Calculated properties

Crystal & Space group & Case & Theory & Remark & Result & experimental value \\
\hline
BaMo$_3$O$_{10}$ & P2$_1$/c, monoclinic & O$_{i}$ & DFT (r2SCAN) & - & binding energy of one added O atom -0.85 eV; volume that one added O atom takes up 16.8 Å³; change of the cell's net moment with one O atom added 0.00 μB & - \\
NaLiBiSbSe$_4$ & P2/m, monoclinic & - & r²SCAN+rVV10 & - & theoretical band gap 1.05 eV & - \\
Zn4Sb2Te3 & P2221 & - & r²SCAN+rVV10 & - & volume 29.6 Å³/atom & - \\
MoN & P63/mmc & - & DFT (r2SCAN) & - & density 9.14 g/cm³; cohesive energy 5.71 eV/atom; states at Fermi level 0.34 per eV per atom & MoN (hexagonal): density = 9.18 g/cm³ (theoretical (full) density) \\
HgScInSnS$_6$(001) surface & P2/c, monoclinic & - & r²SCAN+rVV10 & - & surface energy 0.48 J/m2 & - \\
NiHg$_2$S & R3m, rhombohedral & - & DFT (r2SCAN) & - & bulk modulus 45 GPa & - \\
Sr$_2$PI & R$\bar{3}$m, rhombohedral & - & DFT (r2SCAN) & - & shear modulus 20 GPa; Young's modulus 49 GPa & - \\
Mg$_4$In$_4$SiTe$_{12}$ & C2, monoclinic & Ag$_{i}$ & r²SCAN+rVV10 & - & volume that one added Ag atom takes up 13.1 Å³; change of the cell's net moment with one Ag atom added 0.00 μB & - \\
Si$_9$O$_{17}$ & P3$_1$, trigonal & - & DFT (r2SCAN) & - & shear modulus 47 GPa; Young's modulus 108 GPa & - \\
W2OsN & P63/mmc & - & DFT (r2SCAN) & - & energy of formation -0.28 eV/atom & - \\
Pb$_2$UO$_5$(001) surface & P2$_1$/c, monoclinic & - & band alignment (HSE06, as a correction to r²SCAN+rVV10) & a learned potential puts a cut that couldn't be used 0.14 J/m² lower & margin for making hydrogen at pH 7 by HSE06 2.05 eV; margin for making oxygen at pH 7 by HSE06 -0.14 eV; limiting margin for splitting neutral water by HSE06 at the most stable face -0.14 eV & - \\
NiSeS & Imma, orthorhombic & - & DFT (r2SCAN) & - & shear modulus 25 GPa; Young's modulus 66 GPa & - \\